DFT results

[r2SCAN+rVV10] Tl2InBr3 (Cmcm): mean atomic volume = 32.4 Å3/atom
[r2SCAN meta-GGA] LaWRu4Ge3 (I4mm): energy above the lowest-energy combination of other phases = 6 meV/atom, DOS at EF = 0.31 per eV per atom
[PBE force theorem] RbTlCrF4 (I-4m2), transition: Néel: Weiss constant θ from force-theorem Jij = -200 K, magnon bandwidth from the magnetic force theorem = 27 meV, magnon velocity from the magnetic force theorem = 24.5 km/s
[HSE06 hybrid DFT] NbMoO5 (P-1): computed direct gap Eg^dir = 1.61 eV
[r2SCAN+U] LiCoNbO4 (Imma): formation enthalpy = -2.34 eV per atom
[r2SCAN meta-GGA] PtSbF8 (P-1): density = 5.28 g/cm³, energy above the lowest-energy combination of other phases = 56 meV/atom, cohesive energy Ec = 3.45 eV per atom
[r2SCAN meta-GGA] Mg3OsH6 (Cm): formation enthalpy = -0.29 eV per atom
[HSE06 hybrid DFT] B1 KF: formation enthalpy = -2.79 eV per atom; vs experiment: formation enthalpy -567.3 kJ/mol, or -2.94 eV/atom (298 K)